First-principles data

formula & space group & functional & bulk elastic modulus [GPa] \\
\hline
Rb₃Y₂ScSe₆ & C2/m, #12 & DFT-r2SCAN & 40 \\
ZnAlAsSe & P3m1, #156 & DFT-r2SCAN & 70 \\